Simulation summary

Task: estimate the PBEsol ΔSCF on r2SCAN+rVV10 geometries result for a C atom (bonded to H and 2 C, and to Ge of the surface) of intact adsorbed RuCp2 on adsorbate-free (100) surface of Si<sub>0.5</sub>Ge<sub>0.5</sub> with p(2×2)-ordered tilted dimers (adsorbed at an areal density of 0.82/nm²) (remark: not checked against measurements; one random arrangement of the alloy; partly dissociated, with a bond stretched by over 18%).
Answer: core-level C 1s binding-energy shift (relative to C bonded to H, 2 C and Ru in gaseous RuCp2) -0.91 eV

Task: estimate the harmonic transition-state theory on RPBE//rev-vdW-DF2 result for Ru(C2H5)Cp(CO)2* → Ru(CH3CH)Cp(CO)2* + H* on Ru(10-15) precovered with 8.9 CO per nm² (cell cross-section 1.69 nm^2) (remark: may be too fast, as any rise to the separated fragments isn't counted; the reactant is unbound in this method, so this means little).
Answer: log10 of the forward rate constant in s⁻¹ (200 °C) 13.0, log10 of the forward rate constant in s⁻¹ (300 °C) 13.1 and log10 of the forward rate constant in s⁻¹ (400 °C) 13.1

Q: What does ωB97X-D3(BJ) give for the reactant complex of the gas-phase oxidative addition Rh(EtCp) + HI → RhH(EtCp)I (triplet)?
A: The entropy at 298 K and 1 bar relative to the separated reactants is -129.4 J/(mol K), the total Hirshfeld charge on the first reactant's atoms is -0.14 e and the net spin population on the first reactant's atoms is 1.92.

Q: What does r2SCAN+rVV10 give for a rearranged form of fluorinated α-Al2O3(1-102), with terminal F and bridging F, after adsorbing 6.6 HF per nm² (1.22 nm² cell) (remark: a rebuilt layer, which a real surface needn't reach)?
A: The mean Bader charge before the modification (lifted surface F bonded to 1 H of the added atoms) is -0.89 e, the mean Bader charge after the modification (lifted surface F bonded to 1 H of the added atoms) is -0.81 e, the mean length of the intact back bonds to Al before the modification (lifted surface F bonded to 1 H of the added atoms) is 1.843 Å and the mean length of the intact back bonds to Al after the modification (lifted surface F bonded to 1 H of the added atoms) is 1.786 Å.

Q: What does G0W0@ωB97X-D3(BJ)//ωB97X-D3(BJ) give for gaseous Co(tmeda) (name: (tetramethylethylenediamine)cobalt) (remark: not checked against measurements; a ground state's spin is unsure)?
A: The binding energy of occupied level 25 (counted from the highest, with levels of like energy grouped) is 20.6 eV, the binding energy of occupied level 26 (counted from the highest, with levels of like energy grouped) is 22.1 eV, the binding energy of occupied level 27 (counted from the highest, with levels of like energy grouped) is 23.3 eV, the binding energy of occupied level 28 (counted from the highest, with levels of like energy grouped) is 24.6 eV, the binding energy of occupied level 29 (counted from the highest, with levels of like energy grouped) is 28.8 eV and the binding energy of occupied level 30 (counted from the highest, with levels of like energy grouped) is 29.4 eV.

Task: estimate the ωB97X-D3(BJ) result for the gas-phase oxidative addition Mo(CH2CHCHCH2)2 + SiH2Cl2 → MoH(CH2CHCHCH2)2(SiHCl2) (remark: the bond is only partly broken in the product).
Answer: Hirshfeld charge on the Mo in the product 0.44 e

Task: estimate the HSE06-D3(BJ)//r2SCAN+rVV10 with a ωB97M-V cluster correction result for the reaction N-H* + N-Zr(C5H5)(NMe2)2* → (N)2Zr(C5H5)(NMe2)* + HNMe2 (later ligand exchange; following N-H* + ZrCp(NMe2)3 → N-Zr(C5H5)(NMe2)2* + HNMe2; the grafted Zr is bonded to one NH of the surface) on β-Si3N4(0001) with 6.0 NH2 and 6.0 NH per nm² (1.50 nm² cell) (remark: not checked against measurements; may be largely strain).
Answer: reaction energy (to the separated products) 0.33 eV, reaction energy (to the adsorbed products, before desorption) -0.12 eV and desorption energy of the gaseous product 0.46 eV

Task: estimate the r2SCAN+rVV10 result for polar orthorhombic (Pca21) Hf0.25Zr0.75O2 with Sr on 3.12% of the cation sites and compensating vacancies on 1.56% of the O sites (stress-free, one quasi-random Zr24Hf7SrO63 cell, uniform polarization reversal through the tetragonal structure).
Answer: mean travel of the anions relative to the cations 0.528 Å and effective charge of an anion over its travel -1.97 e

Task: estimate the RPBE//r2SCAN+rVV10 result for initially clean GaN(10-10) with 4.1 nm⁻² of N replaced, each by 3 Br (0.99 nm^2 surface supercell) (remark: a rebuilt layer, which a real surface needn't reach).
Answer: shift of the vacuum level from the unmodified surface (against the potential deep in the slab) 1.18 eV

Q: What does r2SCAN give for an ordered alloy with silicon at a site fraction x = 1/16 on the copper sublattice of Cu (space group Fm-3m) (Cu<sub>15</sub>Si cell with Im-3m symmetry, no net charge)?
A: The mean lattice constant a (of the host's cell) is 3.577 Å.

Q: What does LAK on r2SCAN geometries give for an O atom (bonded to 2 In and 1 Ga; 3.97 Å from the defect) at interstitial H (charge -1; as a hydroxyl; nearest metals In at 2.6 Å, Zn at 2.6 Å, In at 2.7 Å, Ga at 2.8 Å and Ga at 3.0 Å) in In-Ga-Zn oxide (amorphous, 3:2:1 metal atomic ratio) (remark: such values missed their lab check; a learned potential made the glass; it may ionize in a larger cell; metals trap two of the electrons, and in HSE06 such forms are almost never as stable as charge +1)?
A: The quadrupole coupling C_Q of ¹⁷O is 3.84 MHz.

Task: estimate the HSE06 result for a pair made of a silicon dopant on an arsenic site and a zinc dopant on a gallium site in zincblende GaAs (space group F-43m) (charge -1, spin 1/2, about C3v symmetry, nucleus: As with 4 Ga at 2.45 to 2.48 Å, 3.95 Å from the atom with the most spin, mean of 3 alike) (remark: the isotropic part lacks core polarization; in a test radical the isotropic part was over 25% off the all-electron value).
Answer: principal ⁷⁵As hyperfine value (smallest in size) 20.6 MHz, principal ⁷⁵As hyperfine value (middle in size) 21.5 MHz and principal ⁷⁵As hyperfine value (largest in size) 68.4 MHz

Q: What does r2SCAN give for an additional atom of aluminum in hexagonal TiB<sub>2</sub> (space group P6/mmm) (on a B site, having kicked out the B atom)?
A: The Bader charge of Al is 1.95 e, the magnetic moment of Al is 0 μB, the relaxation volume is 20.4 Å³, the shortest Al-B distance is 1.94 Å and the shortest Al-Ti distance is 2.44 Å.

Task: estimate the rev-vdW-DF2 result for an ordered monolayer of the phosphonic acid C11H25O4P (R-PO(OH)2 → RPO3H* + ½ H2, R = 11-hydroxyundecyl) on clean Rh(111) single-crystal surface (4.02 molecules/nm², 1 per cell) (remark: this kind of calculation missed its lab check; such changes were mostly too negative).
Answer: change in work function on coating -1.63 eV

Q: What does HSE06 give for Al on Zr's site next to F on O's site in HfZrO4 (space group Pc) (polar orthorhombic phase, Hf and Zr in alternate (001) planes, charge +1, spin 1/2, on the O site with 2 Hf and 1 Zr at a mean 2.11 Å, about C1 symmetry) (remark: a lower, rearranged state exists)?
A: The net spin on all the Al atoms is -0.01 electrons, the net spin on all the F atoms is 0.00 electrons, the net spin on all the Hf atoms is -0.01 electrons, the net spin on all the O atoms is 1.03 electrons and the net spin on all the Zr atoms is 0.00 electrons.

Q: What does RPBE on r2SCAN geometries give for manganese diffusing by the vacancy mechanism in orthorhombic RhSi (space group Pnma) (Rh sublattice, paired with V_Rh, lattice parameters b < a < c) (remark: not checked against measurements)?
A: The solute-vacancy binding energy (positive if they attract) is 0.14 eV.